tetragonal ordered In0.75Al0.25P (P-4m2) by PBEsol -> bulk modulus 71 GPa
orthorhombic iron(II) disulfide, +3% [001] uniaxial strain by HSE06 -> calculated energy band gap 2.2 eV